HSE06 on r²SCAN geometries run on amorphous InGaZnO4 generated with a cooling rate of 270 K/ps, Ga atom (bonded to 4 O at 1.84 to 1.89 Å) (the lower in coupling of 2 such), defect-free, quenched sample 1 (remark: such values missed their lab check; a learned potential made the glass) finished: quadrupole coupling C_Q of ⁷¹Ga = -16.5 MHz